Simulation summary

Within HSE06 on r²SCAN geometries, an O atom (bonded to 2 In and 2 Zn at 1.90 to 2.17 Å) in amorphous InGaZnO4 of low density (5.24 g/cm³) (defect-free, quenched sample 6) (remark: such values missed their lab check; a learned potential made the glass) is found to have a C_Q(¹⁷O) of 2.12 MHz.
Substitutional Bi on the Si site at the 90° Shockley partial dislocation in silicon (Si) (Fd-3m) (Burgers vector 1/6⟨112⟩, line along ⟨110⟩, glide plane (111), core structure: glide set, with the double-period reconstruction, one defect per 15.4 Å of line) was studied in dielectric-dependent r²SCAN hybrid on r²SCAN geometries (remark: the same calculation in r2SCAN missed its lab check), where its defect–dislocation binding energy for q = +1, positive for attraction equals 0.48 eV.
Within LAK with a full core hole on r²SCAN geometries, the O atom (of those within 4 Å) whose 1s level changes most at an O vacancy (charge 0) in non-crystalline In–Ga–Zn oxide with [In]:[Ga]:[Zn] = 1:3:6 (remark: such values missed their lab check; a learned potential made the glass; some sites may ionize in a larger cell; some sites include a lasting rearrangement of the glass) is found to have a mean O K-edge XAS centroid shift over 17 sites, relative to the same atom in the defect-free structure of -0.03 eV, a shift in the centre of gravity of the O K-edge absorption with respect to the same atom in the absence of the defect, minimum across 17 sites of -0.24 eV, a first-moment (centroid) shift ΔE of the O K-edge absorption versus the same atom in the defect-free host, highest of 17 sites of 0.26 eV, a variability (1 SD) of the shift in the intensity-weighted mean energy of the O K-edge absorption across 17 sites of 0.14 eV, a first-moment (centroid) shift ΔE of the O K-edge absorption versus the same atom in the defect-free host, mean for the 3 sites coordinated to 2 Ga and 1 Zn of -0.01 eV and a first-moment (centroid) shift ΔE of the O K-edge absorption versus the same atom in the defect-free host, mean for the 6 sites coordinated to 1 Ga and 3 Zn of -0.05 eV.
Sn_Al at the (111) intrinsic stacking fault in aluminum arsenide (AlAs) (F-43m) (charge state +1) was studied in DFT (r2SCAN) (remark: not checked against measurements), where its dopant segregation energy at the site closest to the fault plane, taken from the side of the polar fault with the lower dopant energy, negative values meaning segregation is favored equals 0.020 eV and its minimum segregation energy over sites near the planar fault, for the side of the polar fault on which the defect has the lower energy, negative if bound to the fault equals 0.014 eV.
the combined attack of HF(aq) and H3O⁺(aq) that cleaves the Si–N bond in silicon nitride modeled as the cluster Si(NHSiH3)F2-NHSiH3 (associative route in 1 M pre-associated etchant with 3 extra explicit solvent waters) was studied in r²SCAN-D4/SMD//B3LYP-D4 (remark: this method missed its lab check), where its G(reactant complex) − G(separated reactants) at 25 °C equals 28.4 kJ mol⁻¹, its free energy of intermediate 1 (adduct) at 25 °C with respect to the separated reactants equals 31.0 kJ mol⁻¹, its second-intermediate free energy referenced to the free reactants (adduct, 25 °C) equals -9.1 kJ mol⁻¹, its Gibbs energy ΔG of transition state 3 (hydrogen transfer step) with respect to infinitely separated reactants at 25 °C equals 5.8 kJ mol⁻¹, its free energy of adduct intermediate IM3 with respect to the isolated reactants at 25 °C equals -6.1 kJ mol⁻¹ and its ΔG_IM4 relative to the sum of the isolated reactants (adduct, T = 25 °C) equals -69.3 kJ mol⁻¹.
Within PBE0-D3(BJ)/SMD//B3LYP-D4, the aqueous cleavage of the Si-N bond of Si(CH2SiH3)(OH)2-NHSiH3 (a cluster model of SiCN) by F⁻ (3 further explicit waters, etchant at 1 mol/L, associative path) (remark: this method missed its lab check; ωB97M-V's Si-N barriers are far below those from measured etch rates) is found to have a ΔG‡ at 25 °C (maximum rise in G from the reactants or any prior minimum) of 77.0 kJ mol⁻¹ and a base-10 logarithm of the per-bond Eyring rate in s⁻¹ at 25 °C and an etchant concentration of 1 mol L⁻¹ of -0.7.
the gas-phase reaction HfI4 + H2S → HfI3(SH) + HI was studied in ωB97M(2)//PBE0-D3(BJ) (remark: not checked against measurements; the barrier from the reactants' complex may be much higher), where its one-step activation enthalpy at 298 K relative to the separated reactants equals 74.3 kJ mol⁻¹.
Within scalar-relativistic CCSD(T), an isolated pair of neutral Br and Te atoms (lowest electronic state found, relative to the separate atoms) (remark: not checked against measurements) is found to have an interaction energy at a separation of 0.35 Å of 7319.5 eV, an interaction energy at a separation of 0.4 Å of 5123.8 eV, an interaction energy at a separation of 0.8 Å of 556.1 eV, an interaction energy at a separation of 0.9 Å of 343.7 eV, an interaction energy at a separation of 1 Å of 220.1 eV and an interaction energy at a separation of 1.1 Å of 145.5 eV.
Within rev-vdW-DF2, H atom transfer from adsorbed CH2NH2 to the Si-terminated CoSi2(111) surface, leaving CH2NH* (remark: not checked against measurements) is found to have a reaction energy E_rxn, non-interacting separate adsorbates of -0.36 eV.
Ruthenium impurity atoms dissolved in dimolybdenum nitride (Mo2N) (I41/amd) (rich limits from the elemental reference phases or the onset of spontaneous vacancy formation, neglecting secondary compound phases) was studied in PBEsol on r²SCAN geometries (remark: the same calculation in r2SCAN missed its lab check; the host's order may not be its lowest; the perfect host can distort, which makes this less sure; may not be converged with the cell's size; this route is in doubt), where its equilibrium activation energy Q for diffusion via Mo vacancies in the Mo-rich limit, measured from its lowest-energy site equals 2.66 eV and its activation energy for Mo-vacancy-mediated diffusion at equilibrium under N-rich conditions, referenced to the most stable site equals 2.36 eV.
Ni5Ge3 (C2/c) (r2SCAN-relaxed structure, c < b < a) was studied in HSE06 + Boltzmann transport with a constant mean free path (remark: the same calculation in r2SCAN missed its lab check), where its 295 K Hall concentration (unsigned, from the mean Hall coefficient) equals 5.49 ×10²² cm⁻³ and its Hall mobility at 295 K divided by the mean free path in nm equals 0.791 cm²/Vs.
Within RPBE, Cl substituting for Si at the (103)[010] symmetric tilt grain boundary in C11b WSi2 (one solute atom per 1.00 nm²) (remark: not checked against measurements) is found to have an impurity segregation energy at the most favourable site with respect to a substitutional lattice site in bulk WSi2 (negative = exothermic) of -1.40 eV.